Computed values

## CaLa2Se4 (Fd-3m)
G0W0 from r²SCAN (with r²SCAN's spin-orbit coupling added) results
calculated G0W0+SOC direct–fundamental gap difference: 0.00 eV

## LuMoO4 (P-1)
G0W0 from r²SCAN (with r²SCAN's spin-orbit coupling added) results
calculated G0W0+SOC direct–fundamental gap difference: 0.09 eV

## wurtz-stannite AgCd2GaS4
G0W0 from r²SCAN (with r²SCAN's spin-orbit coupling added) results
calculated G0W0+SOC direct–fundamental gap difference: 0.00 eV

## O5Sc2Ti (Cmc2_1)
G0W0 from r²SCAN results
calculated G0W0+SOC direct–fundamental gap difference: 0.04 eV